DFT results

Compound	Symmetry	System	Theory	Remark	ΔQ in the one-dimensional configuration coordinate diagram (0/-1) [amu^½ Å]	Maximum atomic displacement between charge states 0 and -1 [Å]
wurtzite AlN	P63mc	W on Al's site, net spin 3 μB at charge 0 and 4 μB at charge -1	DD-r2SCAN	the spin is unsure	2.96	0.20
A-type La2O3	-	Sb_La center, net magnetization 0 μB (q = 0), 1 μB (q = -1)	HSE06	one charge is never the lowest (negative U)	7.06	0.55